Calculations on an O atom (bonded to 2 In and 1 Ga; 3.52 Å from the defect) at interstitial H (charge +1; as a hydroxyl; nearest metals Zn at 2.4 Å, Ga at 2.4 Å, In at 2.4 Å, Ga at 2.8 Å and In at 2.8 Å) in amorphous In-Ga-Zn-O (In:Ga:Zn = 1:2:1) with DFT-r2SCAN (remark: not checked against measurements; a learned potential made the glass; without the cell's charged background, about 0.2 eV higher per unit of positive charge; with the core hole its sign may differ) yield an initial-state chemical shift of the O 1s binding energy from its mean in the defect-free film of -0.29 eV and a ΔEB(O 1s, initial state) with respect to the same site in the defect-free cell of 0.10 eV. With PBEsol + defect scattering theory, we obtain for rhodium on the aluminum site (Rh_Al) in cubic RhAl (Pm-3m) (remark: not checked against measurements; may not be converged with the cell's size) a dilute-limit defect resistivity per at.% of 19.4 μΩ cm per at.%. With HISS, we obtain for interstitial H near the interface of amorphous Al2O3 on amorphous InGaZn4O7 (4.4 Å into the amorphous InGaZn4O7 from interface 2, bonded to 1 O at charge +1, bonded to 1 In + 1 Zn at charge -1, Fermi level at the VBM of amorphous InGaZn4O7, against H2 molecules) (remark: one site in one model; not checked against measurements) a formation energy of the +1 charge state of -3.52 eV. Calculations on gaseous RhOI2 (name: diiodooxorhodium) with ωB97M-V//ωB97X-D3(BJ) (remark: not checked against measurements; probably a little low, as the bonds to iodine come out too short) yield an anion VDE of 4.16 eV. Calculations on solid Co(cod)(C5H5) (4 formula units per primitive cell of the P21/c molecular crystal) with r2SCAN+rVV10//rev-vdW-DF2 (remark: the same calculation in rev-vdW-DF2 missed its lab check on differences between like compounds; melting and decomposition are ignored; a very soft mode may overstate the entropy and pressure) yield a decadic logarithm of the saturation pressure p_sat in Pa at 25 °C of -2.4, a decadic logarithm of the saturation pressure p_sat in Pa at 50 °C of -1.0, a decadic logarithm of the saturation pressure p_sat in Pa at 100 °C of 1.3, a decadic logarithm of the saturation pressure p_sat in Pa at 150 °C of 3.0 and a sublimation temperature at 1 Torr vapor pressure of 396 K. Calculations on the reaction HfCp(NMe2)3 → C11H22HfN3* + H* (by C-H scission; HfCp(NMe2)3 = (cyclopentadienyl)tris(dimethylamido)hafnium) at a full inhibitor layer of 1,2,4-triazole (bound by triazole → C2H3N3*; 3.8 per nm²) on bare Ru(0001) (1.57 nm² cell) with r2SCAN+rVV10 yield a Bader charge of the reacting Ru atom at the transition state of 0.09 e, a Bader charge of the reacting C atom at the transition state of 0.33 e and a Bader charge of the reacting H atom at the transition state of -0.16 e. Calculations on a Ga atom (bonded to 5 O; to 4 O without the defect; 2.48 Å from the defect) at interstitial H (charge -1; as a hydroxyl; nearest metals Ga at 2.5 Å, Zn at 2.7 Å, In at 3.0 Å, In at 3.2 Å and Zn at 3.6 Å) in amorphous InGaZnO4 with DFT-r2SCAN (remark: not checked against measurements; a learned potential made the glass; metals trap two of the electrons, and in HSE06 such forms are almost never as stable as charge +1; includes a lasting rearrangement of the glass; without the cell's charged background, about 0.2 eV higher per unit of positive charge; with the core hole its sign may differ) yield an initial-state chemical shift of the Ga 1s binding energy from its mean in the defect-free film of 0.39 eV and a ΔEB(Ga 1s, initial state) with respect to the same site in the defect-free cell of 0.24 eV. Calculations on vanadium replacing silicon in tetragonal GeSi3 (P-4m2) (ordered alloy, host site 2g (neighbors: 2 × Si, 2 × Ge, ⟨d⟩ = 2.38 Å)) with DD-RSH-CAM yield a shortest V–Si bond length, q = 0 of 2.48 Å, a displacement of V from the lattice site in charge state 0 of 0.09 Å, a shortest V–Si bond length, q = -1 of 2.47 Å and a displacement of V from the lattice site in charge state -1 of 0.02 Å. With DD-PBE0, we obtain for hydrogen interstitial (H_i) in a-In-Ga-Zn-O with In:Ga:Zn = 2:2:1 (168-atom model no. 3) (remark: a learned potential made the glass; not checked against measurements) a position of the (+1/-1) defect level below the bottom of the conduction band (energetically most favourable site for each charge, hydride centres only at -1) of -0.53 eV and an EC − ε(+1/-1) with each charge state at its lowest-energy site of -0.03 eV. Calculations on gaseous [CaBr2]2 with PBE0-D3(BJ) yield a shortest Ca-Br bond length (center to ligand) of 2.600 Å, a longest Ca–Br coordination distance at the Ca center of 2.923 Å, an intrinsic atomic orbital charge on the central Ca of 1.69 e, a q_Bader(Ca), central atom of 1.57 e and a distance between the two central atoms of 3.373 Å. Calculations on antimony replacing nitrogen (Sb_N) in beta-Si3N4 (charge -3, spin 1/2, on the N site with 3 Si at a mean 1.74 Å, about C1 symmetry, nucleus: Sb with 3 Si at 2.39 to 2.69 Å, part of the defect and with the most spin) with DFT-HSE06 (remark: this charge is never the stable one; the isotropic part lacks core polarization) yield an antimony-121 hyperfine interaction tensor eigenvalue of least magnitude of -379 MHz, a ¹²¹Sb principal hyperfine coupling constant of intermediate magnitude of 413 MHz and a largest-magnitude principal component of A(¹²¹Sb) of -422 MHz. Calculations on a Ga atom (bonded to 4 O; 3.43 Å from the defect) at interstitial H (charge -1; as H on metal; nearest metals Zn at 1.6 Å, Zn at 1.8 Å, In at 2.9 Å, Zn at 3.0 Å and In at 3.3 Å) in amorphous In-Ga-Zn-O (In:Ga:Zn = 1:1:4) with DFT-r2SCAN (remark: such values missed their lab check; a learned potential made the glass; usually not the lowest form at this charge) yield a ⁷¹Ga C_Q of -18.0 MHz and an EFG tensor asymmetry of 0.08.